Calculated properties

r2SCAN+rVV10 gives Ce1 Ni1 Rb1 Se3 (space group Cmcm) a m_e*[001] of 7.1 mₑ and a m_e*[100] of 16 mₑ.

r2SCAN meta-GGA predicts that Rh2IrGa4 (space group Cmmm) has an elastic modulus c44 of 33.5 GPa, an elastic modulus c55 of 66.8 GPa and an elastic modulus c66 of 83.2 GPa.